Experiment gives MgCd (Pmma) a formation enthalpy of -16.7 kJ/mol, or -0.0867 eV/atom (298 K). According to DFT (PBEsol), MgCd in P4/mmm, no. 123 has a heat of formation of -0.11 eV per atom.
According to r2SCAN meta-GGA, Ti7Pd9Sb9 in C2, no. 5 has a heat of formation of -0.65 eV per atom.